Task: estimate the HSE06 result for the (Ti$_{Si}$ + H$_{i}$) complex in β-silicon nitride (net magnetization 0 μB (q = +1), 1 μB (q = 0), metastable geometry for q = 0) (remark: such values missed their lab check).
Answer: free-to-bound emission linewidth at 0 K (electron capture in charge state +1) 0.60 eV and PL FWHM (0 K, hole capture, initial charge 0) 0.59 eV

Task: estimate the DD-r2SCAN result for Zr on Ga's site next to a vacancy of O in β-Ga2O3 (space group C2/m) (on the Ga site with 6 O neighbours at a mean 2.00 Å and the O site with 3 Ga neighbours at a mean 1.87 Å, net spin 0 μB at charge +1 and 1 μB at charge 0) (remark: the pair isn't bound at some charges; the host also self-traps holes; such values missed their lab check).
Answer: PL FWHM (0 K, hole capture, initial charge 0) 0.50 eV

Task: estimate the HSE06 result for the Os$_{Al}$ defect in aluminum nitride (spin-polarized, total moment 0 μB at charge state +1 and 1 μB at charge state 0) (remark: such values missed their lab check).
Answer: free-to-bound emission linewidth at 0 K (electron capture in charge state +1) 0.50 eV and PL FWHM (0 K, hole capture, initial charge 0) 0.52 eV

Task: estimate the DD-r2SCAN result for the (V$_{Ge}$ + V$_{Ge}$) complex in zinc blende SiGe (ordered compound, not a random alloy, M$_{tot}$(q = 0) = 0 μB, M$_{tot}$(q = -1) = 1 μB) (remark: the same atoms are lower as another defect; the spin is unsure; may be a broken-symmetry spin state; such values missed their lab check).
Answer: free-to-bound emission linewidth at 0 K (electron capture in charge state 0) 0.12 eV and PL FWHM (0 K, hole capture, initial charge -1) 0.09 eV

Q: What does r2SCAN give for Mg on Si's site next to P on C's site in 4H-SiC (space group P63mc) (on the quasi-cubic site of C and the quasi-cubic site of Si, net spin 3 μB at charge +2 and 2 μB at charge +1) (remark: the spin is unsure; one charge would lose its carrier to a band; such values missed their lab check)?
A: The free-to-bound emission linewidth at 0 K (electron capture in charge state +2) is 0.30 eV.

Task: estimate the DD-r2SCAN result for the (Sc$_{Hf}$ + V$_{O}$) complex in HZO (space group Pc) (O site, 2 Hf + 1 Zr neighbours at a mean 2.11 Å, net moment 0 μB at charge +1 and 1 μB at charge 0) (remark: the host also self-traps holes; such values missed their lab check).
Answer: PL FWHM (0 K, hole capture, initial charge 0) 0.53 eV

Q: What does HISS give for C on O's site next to Sn on Hf's site in monoclinic HfO2 (space group P21/c) (on the O site with 3 Hf neighbours at a mean 2.08 Å, net spin 0 μB at charge +2 and 1 μB at charge +1, in a metastable form at charge +2) (remark: a lower electronic state was found; one charge is never the lowest (negative U); such values missed their lab check)?
A: The free-to-bound emission linewidth at 0 K (electron capture in charge state +2) is 0.58 eV.

Task: estimate the r2SCAN result for the Ga$_{i}$ defect in gallium phosphide (spin-polarized, total moment 0 μB at charge state +3 and 1 μB at charge state +2) (remark: one charge would lose its carrier to a band; such values missed their lab check).
Answer: free-to-bound emission linewidth at 0 K (electron capture in charge state +3) 0.15 eV

Q: What does HISS give for C on Si's site next to a vacancy of O in alpha-quartz SiO2 (space group P3221) (net spin 0 μB at charge +2 and 1 μB at charge +1, in a metastable form at charge +1) (remark: one charge is never the lowest (negative U); an unsure charge correction; such values missed their lab check)?
A: The free-to-bound emission linewidth at 0 K (electron capture in charge state +2) is 0.55 eV and the PL FWHM (0 K, hole capture, initial charge +1) is 0.98 eV.

Task: estimate the DD-r2SCAN result for the F$_{O}$ defect in zirconium silicate (space group I4$_1$/amd) (net magnetization 1 μB (q = 0), 0 μB (q = -1), metastable geometry for q = 0) (remark: one charge is never the lowest (negative U); such values missed their lab check).
Answer: PL FWHM (0 K, hole capture, initial charge -1) 0.79 eV

Task: estimate the HISS result for the N$_{O}$ defect in m-zirconium dioxide (O site in a shell of 3 Zr, mean radius 2.09 Å, charge states 0 and -1 with net moments of 1 μB and 0 μB respectively, the -1 state being metastable) (remark: one charge is never the lowest (negative U); such values missed their lab check).
Answer: free-to-bound emission linewidth at 0 K (electron capture in charge state 0) 0.58 eV

Q: What does DD-r2SCAN give for the (Sb$_{Si}$ + Si$_{i}$) complex in silicon (net spin moment of 0 μB for the +1 charge state and 1 μB for the 0, metastable (not ground-state) structure at +1 and 0) (remark: such values missed their lab check)?
A: The free-to-bound emission linewidth at 0 K (electron capture in charge state +1) is 0.08 eV and the PL FWHM (0 K, hole capture, initial charge 0) is 0.09 eV.

Task: estimate the HSE06 result for the (Si$_{As}$ + V$_{Ga}$) complex in gallium arsenide (spin-polarized, total moment 0 μB at charge state -2 and 1 μB at charge state -3) (remark: the pair isn't bound at some charges; such values missed their lab check).
Answer: PL FWHM (0 K, hole capture, initial charge -3) 0.11 eV

Q: What does DD-r2SCAN give for the Fe$_{Ge}$ defect in argutite (germania) (net magnetization 4 μB (q = 0), 5 μB (q = -1), metastable geometry for q = 0) (remark: such values missed their lab check)?
A: The free-to-bound emission linewidth at 0 K (electron capture in charge state 0) is 0.71 eV.

Task: estimate the HISS result for a vanadium substitutional on La in hexagonal lanthana (space group P$\bar{3}$m1) (spin-polarized, total moment 1 μB at charge state +1 and 2 μB at charge state 0) (remark: the host also self-traps holes; such values missed their lab check).
Answer: PL FWHM (0 K, hole capture, initial charge 0) 0.60 eV

Q: What does HISS give for Re on Al's site in α-Al2O3 (space group R-3c) (net spin 1 μB at charge -3 and 0 μB at charge -4) (remark: one charge is never the lowest (negative U); an unsure charge correction; such values missed their lab check)?
A: The PL FWHM (0 K, hole capture, initial charge -4) is 0.53 eV.

Task: estimate the HISS result for the (Si$_{C}$ + H$_{i}$) complex in carbon (space group Fd$\bar{3}$m) (net magnetization 1 μB (q = 0), 0 μB (q = -1), metastable geometry for q = 0) (remark: the pair isn't bound at some charges; such values missed their lab check).
Answer: free-to-bound emission linewidth at 0 K (electron capture in charge state 0) 0.43 eV and PL FWHM (0 K, hole capture, initial charge -1) 0.47 eV

Task: estimate the r2SCAN result for the Rh$_{In}$ defect in cubic indium(III) oxide (In sublattice position coordinated by 6 O atoms, mean separation 2.18 Å, total spin magnetization 2 μB (charge state +2), 1 μB (charge state +1)) (remark: such values missed their lab check).
Answer: free-to-bound emission linewidth at 0 K (electron capture in charge state +2) 0.41 eV

Task: estimate the DD-r2SCAN result for the (Mg$_{Zn}$ + V$_{In}$) complex in IGZO (space group P2/m) (ordered cation arrangement, at the In site with 6 O nearest neighbours, mean distance 2.19 Å, net magnetization 2 μB in charge state -1 and 1 μB in charge state -2) (remark: the same atoms are lower as another defect; such values missed their lab check).
Answer: free-to-bound emission linewidth at 0 K (electron capture in charge state -1) 0.52 eV and PL FWHM (0 K, hole capture, initial charge -2) 0.48 eV

Task: estimate the r2SCAN result for Os on Ti's site in tetragonal SrTiO3 (space group I4/mcm) (net spin 3 μB at charge +1 and 2 μB at charge 0) (remark: depends on the cell's size; may include a distortion of the host itself; such values missed their lab check).
Answer: PL FWHM (0 K, hole capture, initial charge 0) 0.47 eV

Q: What does HISS give for the (Si$_{Ga}$ + V$_{Ga}$) complex in gallium nitride (spin-polarized, total moment 1 μB at charge state -1 and 0 μB at charge state -2) (remark: such values missed their lab check)?
A: The free-to-bound emission linewidth at 0 K (electron capture in charge state -1) is 0.46 eV and the PL FWHM (0 K, hole capture, initial charge -2) is 0.44 eV.

Task: estimate the HISS result for Bi on In's site in zinc-blende InP (space group F-43m) (net spin 0 μB at charge +2 and 1 μB at charge +1) (remark: such values missed their lab check).
Answer: free-to-bound emission linewidth at 0 K (electron capture in charge state +2) 0.20 eV and PL FWHM (0 K, hole capture, initial charge +1) 0.18 eV

Q: What does DD-r2SCAN give for the (V$_{Ge}$ + O$_{i}$) complex in germanium (spin-polarized, total moment 0 μB at charge state 0 and 1 μB at charge state -1) (remark: such values missed their lab check)?
A: The free-to-bound emission linewidth at 0 K (electron capture in charge state 0) is 0.08 eV and the PL FWHM (0 K, hole capture, initial charge -1) is 0.07 eV.

Task: estimate the r2SCAN result for Sb on Y's site in cubic Y2O3 (space group Ia-3) (on the Y site with 6 O neighbours at a mean 2.28 Å, net spin 0 μB at charge +2 and 1 μB at charge +1) (remark: one charge is never the lowest (negative U); the host also self-traps holes; such values missed their lab check).
Answer: PL FWHM (0 K, hole capture, initial charge +1) 0.67 eV